DFT-HSE06 predicts that near-interface V_Si in a SiO₂/Si₀.₅Ge₀.₅(001) stack (Si₀.₅Ge₀.₅ strained to Si) (7.9 angstroms inside the Si₀.₅Ge₀.₅ from interface 1, at a site with 2 Ge and 2 Si bonds) (remark: one site in one model; this method missed its lab check) has a Franck–Condon (vertical) charge transition level, -1 → -2, above the Si₀.₅Ge₀.₅ valence band edge of 0.78 eV, a relaxation energy after the vertical transition from charge -1 to -2 of 0.28 eV, a Franck–Condon (vertical) charge transition level, -2 → -1, above the Si₀.₅Ge₀.₅ valence band edge of 0.26 eV, a relaxation energy after the vertical transition from charge -2 to -1 of 0.24 eV and a mass-weighted displacement ΔQ between charge states -1 and -2 of 6.0 amu^½ Å.